Calculated properties

compound	space group	system	theory	remark	result
ZrTe₂	P6₃mc	in the TiTe₂ lattice	rMS-RPBEl	-	N(E) within ~0.2 eV of E_F 0.371 states/eV per atom
In₃Al₃NP₅	P3m1	[11̄00] axis strained uniaxially by +0.5%	rMS-RPBEl	-	cell volume per atom 22 Å^3/atom
In₂BiSbS₆	Pmn2₁	+1.5% biaxial strain parallel to (100), zero out-of-plane strain	evGW@r2SCAN	-	calculated minimum direct band gap 2.803 eV
ZrIr₂Ni	P4/mmm	-	DFT-PBEsol	-	ΔH_f -0.6 eV per atom
Sn₃SeS₅	R3	[112̄0] axis strained uniaxially by -0.75%	GW (G0W0 from r2SCAN)	-	calculated minimum direct band gap 2.429 eV
BaMg₂Au₂	I4/mmm	-	DFT-PBEsol	-	B_0 52 GPa
ZrInAl₂	P4/mmm	-	DFT-HSE06	-	lowest Γ-point phonon frequency excluding acoustic modes (imaginary reported as negative) 126.8 cm⁻¹
SrN₃Br	P2₁/m	-	r2SCAN+D3(BJ)	doubtful	harmonic mean of the directional hole effective masses 1.166 m₀
AgCu	Amm2	-	DFT-PBEsol	-	lowest Γ-point phonon frequency excluding acoustic modes (imaginary reported as negative) -68.44 cm⁻¹
CsRbH₂I₄	I422	-	DFT-r2SCAN	-	ΔH_f -1.0 eV per atom
PtSnTe3S	P3m1	+0.5% uniaxial strain along [11-20]	rVV10	-	N(E) within ~0.2 eV of E_F 0.519 states/eV per atom; ΔE vs. the undeformed cell 0.081 meV per atom; uniaxial stress (tension positive) 0.235 GPa
HfTiN₂O	I4mm	-	BLYP+U	without LO-TO splitting	maximum zone-center phonon frequency (no LO-TO splitting) 762 cm⁻¹
CaCu₂SiSe₂Te₂	C2	-	DFT-PBEsol	doubtful: it relaxed to a cell whose proportions differ from the given one's by over 8%	cell volume per atom 24 Å^3/atom
CaSc₂ZrO₆	R3	under 7.5 GPa pressure	HSE06+BSE	-	binding energy of the first direct exciton 0.891 eV; lowest dipole-allowed exciton energy 5.472 eV; refractive index at λ = 589 nm from the Bethe–Salpeter equation 2.143
Zn2Cd2SeTe3	C2	on the lattice of Zn2Cd2STe3	DFT-HSE06	-	mean nearest-neighbour distance 2.575 Å; average Se-site bond length (4 nearest neighbors) 2.560 Å
Zr2VN3	Amm2	-	DFT-PBEsol	-	B_0 261 GPa